Calculated properties

Formula; Space group; System; Method; Remark; Result
NaLiBa2Nb4O12; I4/mmm; -; DFT-PBEsol; -; density of states within about 0.4 eV of the Fermi energy 0.172 states/eV per atom
V5S4; I4/m, tetragonal; iodine dopant on a sulfur site (I_S), 1/12 substitution; MACE-MPA-0 (machine-learned potential); -; ΔE_sub 2.63 eV
titanium orthosilicate; P-421m, tetragonal; (001) surface plane, 5.7-Å-thick slab; DFT-r2SCAN; -; surface energy per unit area 0.68 J/m2
In2F3; C2/m, monoclinic; (110) surface plane, 8.2-Å-thick slab; DFT-HSE06; -; surface energy per unit area 0.14 J/m2
Al6P5Sb; C2, monoclinic; -; DFT-r2SCAN; doubtful; hole effective mass mh* harmonically averaged over directions 0.345 m₀
ordered PtS1.25Te0.75; Pm, monoclinic; isolated sheet, 1-layer; HSE06+D3(BJ); doubtful; E_vac − E_VBM 5.31 eV
TlBaAs; P3m1, trigonal; (11-20) surface plane, 11.5-Å-thick slab; DFT-r2SCAN; -; E_vac − E_VBM 3.50 eV
NiRuMo; -; thin film exposing the (010) face, roughly 8 angstroms thick, using the ordered phase's crystallographic axes, outermost nickel atoms replaced by iridium; DFT-r2SCAN; -; density of states within about 0.2 eV of the Fermi energy 1.034 states/eV per atom
GaAl2As3; Pmn21; (100) surface, 10.0 Å film; optB86b-vdW; doubtful: it includes the strain energy of another functional's geometry; surface energy per unit area 0.88 J/m2
Ge3Si2C; P3m1, trigonal; (11-20) surface plane, 7.4-Å-thick slab; DFT-HSE06; doubtful: it includes the strain energy of another functional's geometry; surface energy per unit area 1.00 J/m2
ZnMgCd2O4; P1, triclinic; -; DFT-r2SCAN; -; "crystal density 5.641 g/cm3; mean NN distance 2.025 Å; unit-cell parameter a 5.863 Å; unit-cell parameter b 6.725 Å; lattice parameter c 6.855 Å; average distance from Zn to its 4 nearest neighbors 1.988 Å"
RhIrTa; P63/mmc, hexagonal; neutral iridium vacancy (VIr), calculated in a cell of 36 atoms; N12; -; density of states within about 0.4 eV of the Fermi energy 0.614 states/eV per atom